Al3V2 (C2/m); r2SCAN; lowest optical phonon at the zone centre (negative if imaginary): 200.5 cm⁻¹